DFT results

Task: estimate the PBEsol result for a Br atom occupying a Se lattice site (site 1 of 2) in LaIr<sub>4</sub>Se<sub>8</sub> (R-3m) (1 in 16).
Answer: substitution energy -0.4 eV

Q: What does BLYP give for a S atom occupying a P lattice site in Ti<sub>4</sub>P<sub>3</sub> (I-43d) (1 in 12) (remark: doubtful: it includes the strain energy of another functional's geometry)?
A: The substitution energy is 0.1 eV.

Task: estimate the PET-OMAD-S (machine-learned potential) result for a Tl atom occupying a Sn lattice site in Cs<sub>2</sub>SrSn<sub>2</sub>S<sub>4</sub> (C2/m) (1 in 6).
Answer: substitution energy 0.4 eV

Task: estimate the SevenNet-l3i5 (machine-learned potential) result for a vanadium atom occupying a Mo lattice site (site 2 of 3) in TaMo<sub>3</sub>Se<sub>6</sub>Te<sub>2</sub> (P3m1) (1 in 9) (remark: doubtful: it includes the strain energy of another functional's geometry).
Answer: substitution energy -0.2 eV

Task: estimate the PBEsol result for a Pb atom occupying an Ag lattice site in AgHg<sub>2</sub>AlTe<sub>4</sub> (I-42m) (1 in 4) (remark: doubtful).
Answer: substitution energy 0.5 eV

Task: estimate the MACE-MPA-0 (machine-learned potential) result for a Ge atom occupying a Si lattice site (site 3 of 3) in Fe<sub>4</sub>TiSi<sub>3</sub> (P4/mmm) (1 in 12).
Answer: substitution energy 1.2 eV

Q: What does PBEsol give for a Cd atom occupying an Au lattice site in L10 AuCu (1 in 16)?
A: The substitution energy is 0.1 eV.

Q: What does PBEsol give for a N atom occupying a Se lattice site in Pd<sub>3</sub>Se (Cmcm) (1 in 8)?
A: The substitution energy is 2.6 eV.

Q: What does HSE06 give for a Hf atom occupying a Sc lattice site (site 4 of 4) in YSc<sub>4</sub>AlN<sub>6</sub> (Pm) (1 in 16) (remark: doubtful: it includes the strain energy of another functional's geometry)?
A: The substitution energy is -0.1 eV.

Task: estimate the r²SCAN result for a W atom occupying a Mo lattice site in MoCu (P4/mmm) (1 in 16).
Answer: substitution energy 0.3 eV

Q: What does HSE06 give for Mn substituting for W (6-fold site) in Zr3W3Al2C4 (P-3m1) (1 in 12) (remark: doubtful)?
A: The substitution energy is 1.2 eV.

Task: estimate the AM05 result for Ga substituting for Sn (3-fold site) in SnSTe (R3m) (1 in 8) (remark: doubtful: it includes the strain energy of another functional's geometry).
Answer: substitution energy -0.1 eV